Computed values

PBEsol on HSE06 geometries gives an Ir interstitial in 4H-SiC (4H polytype, charge 0, spin 1/2, about C1 symmetry, nucleus: C with 4 Si at 1.82 to 1.90 Å, 2.84 Å from the atom with the most spin) an isotropic ¹³C hyperfine coupling a of 16.8 MHz, an axial ¹³C hyperfine coupling b (A∥ = a + 2b) of 3.07 MHz and a net spin on the atom (in its Voronoi cell) of 0.029 electrons.
DD-PBE0 on HSE06 geometries gives a pair made of substitutional Al and substitutional O in C (space group Fd-3m) (charge 0, spin 1/2, about Cs symmetry, nucleus: C with 4 C at 1.53 to 1.55 Å, 2.34 Å from the atom with the most spin) an isotropic ¹³C hyperfine coupling a of 28.5 MHz, an axial ¹³C hyperfine coupling b (A∥ = a + 2b) of 3.52 MHz and a net spin on the atom (in its Voronoi cell) of 0.029 electrons.